DFT results

Q: What does B3LYP-D3(BJ) give for the (HF)2(HCl)(NH2F) model?
A: The Δr_max(H–F) is 7.38 pm.